DFT results

* hydroxylated rutile SnO2(110), with 4.7 terminal OH and 4.7 bridging OH per nm², ordered monolayer of the silanetriol C10H7F17O3Si (O-H* + R-Si(OH)3 → O-Si(OH)2R* + H2O, R = 1H,1H,2H,2H-perfluorodecyl), 1-molecule cell, 2.33 molecules/nm²: rev-vdW-DF2 (remark: this kind of calculation missed its lab check; sensitive to the slab's thickness; such changes were mostly too negative; the silanes aren't cross-linked) work function shift relative to the uncoated surface, from the vacuum potential step in the absence of band bending 1.35 eV
* substitution step from [MoO2(C2O4)(OH)(H2O)]⁻ to [MoO2(C2H2O4)(C2O4)(OH)]⁻ in water (C2H2O4 consumed, H2O released), ligand, in any protonation state: oxalate: r2SCAN-D4/SMD//B3LYP-D4 with no outer waters (remark: not checked against measurements, and ωB97M-V/SMD's mean absolute error on binding constants is 9.3 log units) log K at 25 °C -1.8
* AlN (10-10) facet with one Al–NH2 bond per top Al and one N–H bond per top N, reaction N-H* + AlH3(NEtMe2) → N-AlH2(NEtMe2)* + H2 (first ligand exchange), simulation box cross-sectional area: 0.93 nm2: r2SCAN+rVV10 (remark: charges from the smooth valence density) transition-state Bader charge of the reacting aluminum atom 2.34 e
* Si, substitutional zinc next to interstitial fluorine, spin-polarized, total moment 1 μB at charge state 0 and 0 μB at charge state -1: HSE06 mass-weighted atomic displacement between the relaxed 0 and -1 charge states 1.73 amu^½ Å, peak atomic displacement for the 0/-1 charge-state pair 0.18 Å
* 3C-SiC (F-43m), Cr on C's site, charge +2, 2 unpaired electrons, Cr relaxed off the site, like an interstitial beside a vacancy: r²SCAN (remark: rough, as a distortion around the defect is nearly unstable; the force constants are rough) on-site spring constant k_min of chromium in the most compliant direction 12.6 eV/Å², on-site force constant of Cr along the intermediate principal axis 26.6 eV/Å², on-site force constant of Cr along the stiffest direction 29.3 eV/Å²
* hydroxylated m-HfO2(-111) with terminal and bridging OH coverages of 2.3 and 2.3 nm⁻², F atom (bonded to C, and to Hf of the surface) of intact adsorbed CH3F, coverage = 0.76/nm2: HSE06 ΔSCF on r2SCAN+rVV10 geometries (remark: its lab check passed, but had no case like this) binding energy Eb of the fluorine 1s level with respect to the vacuum level of the surface without adsorbates (calibrated to one measured line) 692.48 eV
* zinc-blende SiGe, phosphorus dopant on a germanium site next to a missing germanium atom, ordered compound, not a random alloy, M_tot(q = +1) = 0 μB, M_tot(q = 0) = 1 μB, q = 0 in a local, not global, energy minimum: HISS (remark: the same atoms are lower as another defect; from an extrapolated curve; such barriers missed their lab check, and real ones can be far lower) classical barrier to electron trapping by the defect in charge state +1, from configuration-coordinate curves 1.45 eV
* clean RuAl(110) surface, ordered monolayer of the thiol C18H38S (R-SH → RS* + ½ H2, R = octadecyl), 2-molecule cell, 3.19 molecules/nm²: rev-vdW-DF2 (remark: not checked against measurements; r2SCAN+rVV10's magnetism here may be an artefact) ΔE_rxn per molecule (vs uncoated surface + gas, negative if favourable) -3.60 eV, reaction energy per unit area relative to the uncoated surface and gas-phase molecules (negative = favorable) -11.5 eV/nm², work function of the bare surface 4.96 eV
* Ag diffusion along the Σ11 [1-10] symmetric tilt boundary with a (113) boundary plane in fcc Rh: PBEsol (remark: the same calculation in r2SCAN missed its lab check) relative stability of substitutional Ag (energy above the lowest-energy Ag state there) 0.00 eV, relative energy of the substitutional Ag–vacancy pair on Rh sites, referenced to the most stable Ag state there 1.43 eV
* a-Ga-Zn-O (cation ratio Ga:Zn = 2:1), Ga atom (with a share of the trapped electrons; neighbours O at 1.88, 1.89, 2.17 and 2.28 Å; nearest metal Zn at 2.30 Å; 2.79 Å from the defect) at an O vacancy holding one H (charge -1; as H on metal; the missing O was bonded to 3 Ga; nearest metals Ga at 1.5 Å, Ga at 2.0 Å, Zn at 2.7 Å, Ga at 2.8 Å and Zn at 3.4 Å): LAK ΔSCF on r2SCAN geometries (remark: not checked against measurements; a learned potential made the glass; metals trap two of the electrons; without the cell's charged background, about 0.2 eV higher per unit of positive charge) gallium 2p core-level binding energy minus its mean value in the film without defects -0.98 eV
* gallium nitride (GaN), silicon dopant on a gallium site next to a zinc dopant on a gallium site, charge 0, atom: Si with 4 N at 1.74 to 1.79 Å, part of the defect: PBEsol ΔSCF on r2SCAN geometries (remark: such values missed their lab check; the frozen core may make Si's shifts 10 to 20% too large) Si 2p XPS chemical shift vs. Si on the Ga site (q = +1) -0.50 eV
* alpha-quartz GeO2 (P3_121), aluminum dopant on a germanium site, M_tot = 2 μ_B at q = +1, M_tot = 1 μ_B at q = 0, metastable state at q = 0: HISS + one-dimensional multiphonon theory with HSE06 coupling (remark: the carrier changes its orbital on the way; from an extrapolated curve; near or past the s-wave limit, so it only shows fast capture; such values missed their lab check badly, and real capture can be far faster) direct non-radiative multiphonon capture cross-section for holes at 300 K, defect initially in charge state 0 1.3e-14 cm²